Simulation summary

| crystal | space group | system | method | remark | electron work function [eV] | observed |
|---|---|---|---|---|---|---|
| Fe2PCl | P4mm | sheet, 3 layers | DFT (LDA) | doubtful | 3.86 | - |
| TiFe | Pm-3m | (110) surface, 4.1 Å thin film | DFT-r2SCAN | - | 4.32 | - |
| TiMo | Cmmm | (010) surface, 11.7 Å thin film | DFT (LDA) | - | 4.80 | - |
| Pd2Ni3 | - | (100) film, about 7 Å thick ({211} on the underlying cubic axes), with Au for the outermost Pd | PW91 | - | 5.05 | - |
| ZrMoP2 | P-6m2 | (11-20) surface, 6.6 Å film | DFT-PBE | - | 3.67 | - |
| ordered Zr0.5Ti0.5Si | P21/m | (010) surface, 7.4 Å thin film | DFT-PBEsol | - | 3.76 | - |
| scandium monogermanide (ScGe) | Cmcm | (001) surface, 11.2 Å thin film | DFT-PBE | - | 3.67 | - |
| CoPt2Ni | Pmmm | (110) surface, 6.4 Å thin film | BLYP | - | 4.74 | - |
| FeCl3 | - | Zr substituting for Fe in a sheet, 1 in 8 | LAK | - | 6.34 | - |
| ordered Sn0.5Ge0.5S | Pmc21 | 2D sheet, 5L | DFT (LDA) | doubtful | 3.37 | - |
| SnSiTe | P4/nmm | sheet, 2 layers | rVV10 | - | 5.07 | - |
| hcp Pd | P63/mmc | (10-10) surface, 4.8 Å film | DFT-PBE | - | 5.24 | Pd (Fm-3m): work function 5.12 eV (given as minus the chemical potential of the bulk metal) |